Calculated properties

HSE06 predicts that Zn substituting for Al next to Ti substituting for Al (Zn_Al–Ti_Al) in w-aluminum nitride (charge +1, spin 1/2, about Cs symmetry, nucleus: N with 3 Al at 1.85 to 1.88 Å and 1 Zn at 1.95 Å, 3.29 Å from the atom with the most spin, mean of 2 alike) has a ¹⁴N isotropic hyperfine coupling constant of 2.80 MHz, a ¹⁴N dipolar HFCC A_dip (A∥ = A_iso + 2A_dip) of 3.62 MHz, a ¹⁴N nuclear quadrupole coupling constant of 1.14 MHz, an EFG asymmetry parameter η of 0.38, a Voronoi atomic spin population ρ of 0.067 electrons and an atomic s spin population ρs (PAW sphere) of 0.002 electrons.
HSE06 gives Mn on B's site in BN (F-43m) (charge -1, spin 5/2, about Td symmetry, nucleus: N with 4 B at 1.56 to 1.59 Å, 3.0 Å from the atom with the most spin, mean of 12 alike) a ¹⁴N isotropic hyperfine coupling constant of 0.41 MHz, a ¹⁴N dipolar HFCC A_dip (A∥ = A_iso + 2A_dip) of 0.22 MHz, a ¹⁴N nuclear quadrupole coupling constant of -0.20 MHz, an EFG asymmetry parameter η of 0.87, a Voronoi atomic spin population ρ of 0.007 electrons and an atomic s spin population ρs (PAW sphere) of 0.001 electrons.
PBEsol on HSE06 geometries predicts that a Be interstitial defect next to Fe substituting for Ga (Beᵢ–Fe_Ga) in wurtzite gallium nitride (charge +2, spin 5/2, about Cs symmetry, nucleus: N with 1 Fe at 1.95 Å and 3 Ga at 1.95 to 1.96 Å, 1.95 Å from the atom with the most spin, mean of 2 alike) has a ¹⁴N isotropic hyperfine coupling constant of 4.10 MHz, a ¹⁴N dipolar HFCC A_dip (A∥ = A_iso + 2A_dip) of 0.98 MHz, a ¹⁴N nuclear quadrupole coupling constant of -0.58 MHz and a Voronoi atomic spin population ρ of 0.219 electrons.